DFT results

Within r2SCAN, C on O's site next to P on Si's site in alpha-quartz SiO2 (space group P3221) (net spin 2 μB at charge +1 and 1 μB at charge 0) (remark: such values missed their lab check) is found to have a relaxation energy in charge state +1, from the equilibrium geometry of charge state 0 of 1.27 eV, a Huang–Rhys factor S for relaxation in charge state +1 from the geometry of charge state 0 of 22, an effective vibrational quantum ħΩ at charge +1 along the generalized coordinate Q between charge states +1 and 0 of 50 meV, a relaxation energy in charge state 0, from the equilibrium geometry of charge state +1 of 1.33 eV, a Huang–Rhys factor S for relaxation in charge state 0 from the geometry of charge state +1 of 22 and an effective vibrational quantum ħΩ at charge 0 along the generalized coordinate Q between charge states +1 and 0 of 51 meV.
Within r2SCAN, R3m InGaZnO4 with 6.25% of the O atoms replaced by Br (3.1×10²¹ cm⁻³) (Ga and Zn in separate layers, periodic neutral dopants, site beside 1 Ga and 3 Zn, undoped r2SCAN lattice, site symmetry 3m, no SOC) (remark: the same calculation in HSE06 missed its lab check; the structure may be peculiar to so small a cell) is found to have a calculated Eg(doped) − Eg(undoped), taken between host-like band edges of 0.242 eV.
Within r2SCAN with a full core hole, an O atom (neighbours Ga at 1.78 Å (which has 4 O), In at 2.05 Å (5 O), Zn at 2.10 Å (5 O)) in amorphous In-Ga-Zn oxide (In:Ga:Zn = 1:1:2) (defect-free, quenched sample 5, 1 eV broadening, energy scale calibrated to ZnO's measured peak) (remark: such values missed their lab check; a learned potential made the glass) is found to have an O K-edge onset energy (σ = 0.25 Mb) of 531.38 eV, an O K-edge XAS centroid (528–548 eV) of 538.68 eV, a position of the 1st of 5 absorption peaks at the O K edge of 533.3 eV, an energy of the 2nd of 5 maxima in the oxygen K-edge X-ray absorption spectrum of 535.3 eV, an energy of the 3rd of 5 peaks in the O K-edge XAS spectrum of 538.1 eV and a 4th peak energy in O K-XANES (of 5 peaks) of 542.2 eV.
An F atom (bonded to Mo, and to Hf of the surface; one of 3 alike) of intact adsorbed MoF6 on HfO2(001) (monoclinic, fluorinated, bridging F: 7.6 nm⁻²) (surface coverage 0.95 nm⁻²) was studied in r2SCAN ΔSCF on r2SCAN+rVV10 geometries (remark: not checked against measurements; one of several forms of this termination; the surface is metastable, as it has a lower form; partly dissociated, with a bond stretched by over 18%; at best metastable, as a reacted form is lower), where its chemical shift ΔEb of the fluorine 1s binding energy relative to fluorine bonded to molybdenum in MoF6 vapour equals -2.08 eV, its F 1s CLS in the initial-state approximation, relative to F bonded to Mo in isolated MoF6 molecules equals -0.99 eV and its final-state contribution to the F 1s core-level shift relative to F bonded to Mo in gas-phase MoF6 equals -1.09 eV.
GaP (F-43m) with a substitutional zinc concentration of 1.5×10²¹ cm⁻³ (6.25% of the gallium sublattice) (without spin-orbit coupling, periodic arrangement of neutral dopant atoms, undoped bulk r2SCAN cell dimensions) was studied in r2SCAN (remark: not checked against measurements), where its VBM energy of the doped crystal relative to the pristine VBM, after alignment at the host cores equals 0.146 eV, its VBM spectral weight equals 97 %, its Zn character of the VBM equals 3.5 %, its dopant-induced CB edge shift (host-core reference) equals 0.122 eV, its Bloch character retained by the conduction band edge equals 99 % and its Zn character at the bottom of the conduction band equals 2.1 %.
The etch step *GeCl2 + HCl(g) → *GeCl2-Cl + H (on 1 O) (HCl splitting its H-Cl bond; once the site has reacted with 2 HCl) on rutile-structured GeO2 (110) surface without adsorbates (computational cell spanning 1.07 nm² in the surface plane) was studied in RPBE//r2SCAN+rVV10 (remark: not checked against measurements; other bonds change too; sensitive to the slab's thickness), where its product energy minus the sum of the isolated reactant energies equals -0.44 eV.
the Ir adatom on fcc Ir(210) (ideal cut) was studied in r2SCAN + transition-state theory with r2SCAN vibrations (remark: this method missed its lab check; this ideal face wouldn't be stable in equilibrium), where its log10 of the surface-defect hopping diffusivity in cm²/s at 300 °C, parallel to [001] equals -13.4.
A free-standing 1.46 nm thick (110) film of OsSi (space group Pm-3m) (7 atomic layers thick, [001] transport direction, T = 300 K) was studied in PBEsol + non-self-consistent spin-orbit coupling on rescaled r2SCAN geometries (remark: not checked against measurements), where its ballistic conductance normalised to width equals 11.4 G₀/nm, its Sharvin conductance per unit area equals 0.610 ×10¹⁵ S/m², its ratio of ballistic conductance per cross-sectional area to that of the bulk equals 1.72 and its conductivity relative to bulk at the same constant relaxation time equals 1.13.
A Si atom (bonded to 3 C and N; Si-C 1.85 to 1.89 Å, Si-N 1.89 Å) of intact adsorbed SiMe3(NHSiMe3) on pristine β-Si3N4(0001) (surface coverage 0.67 nm⁻²) was studied in r2SCAN ΔSCF on r2SCAN+rVV10 geometries (remark: not checked against measurements; the surface is metastable, as it has a lower form; at best metastable, as a reacted form is lower), where its Si 2p3/2 core-level shift relative to Si bonded to N and 3 C in gas-phase SiMe3(NHSiMe3) equals 1.40 eV, its initial-state part of the Si 2p3/2 shift (relative to Si bonded to N and 3 C in gaseous SiMe3(NHSiMe3)) equals 2.52 eV and its final-state (screening) part of the Si 2p3/2 shift (relative to Si bonded to N and 3 C in gaseous SiMe3(NHSiMe3)) equals -1.12 eV.
polar orthorhombic (Pca21) Hf0.5Zr0.5O2 with Ga on 3.12% of the cation sites and P on 3.12% of the cation sites (stress-free, one quasi-random Hf15Zr15GaPO64 cell, single domain, axis 1 the long one and 3 along the polarization as counted from fluorite) was studied in PBEsol (remark: not checked against measurements), where its e33 equals -1.42 C/m2, its e31 equals -1.95 C/m2, its e32 equals -1.76 C/m2, its e15 equals -0.24 C/m2 and its e24 equals 0.75 C/m2.
Within r2SCAN-D4/SMD//B3LYP-D4, the aqueous-phase hydrolysis of the Al-N linkage by H3O⁺ in the Al(NH2)2(NH3)-NHAl(NH2)2(NH3) cluster representing AlN (3 extra explicit H2O, [etchant] = 1 M, hydrolysis pathway) (remark: this method missed its lab check; the change with temperature is unreliable; the metal has fewer neighbors than in many solids, so may react far more easily than its film; the metal may hold too few waters; ωB97M-V's barriers on metals are below measured ones; forms with a further bridge, which can be much lower, were left out) is found to have a common logarithm of the transition-state theory (TST) rate per bond per second in 1 molar etchant at 80 °C of 5.1 and a common logarithm of the transition-state theory (TST) rate per bond per second in 1 molar etchant at 160 °C of 6.6.
Within rev-vdW-DF2, the reaction Al(acac)Cl* → AlCl* + acac* on Al-terminated Ni2Al3(10-11) (acac: acetylacetonate) (remark: this method puts whole depositions too far uphill) is found to have a reaction energy at infinite separation of the adsorbed species of 0.22 eV.